{"compound": "CuInTe₂(001) (I4̄2d) on GaSb(100) (F4̄3m), coincidence cell 2", "method": "HSE06", "remark": "not checked against measurements", "valence band discontinuity ΔE_v (positive if higher in CuInTe₂) [eV]": -0.03, "conduction band discontinuity ΔE_c (positive if higher in CuInTe₂) [eV]": 0.15}
{"compound": "C2/c SrAl4O7(100) on P42/mnm MgH2(101)", "method": "r2SCAN+rVV10 with HSE06 band edges", "valence band discontinuity ΔE_v (positive if higher in SrAl₄O₇) [eV]": -0.41, "conduction band discontinuity ΔE_c (positive if higher in SrAl₄O₇) [eV]": 0.30}